{"compound": "PbAl2O4", "space_group": "P21/m", "method": "HSE06", "mean bond length between the Pb site and its 7 nearest neighbours [Å]": 2.636}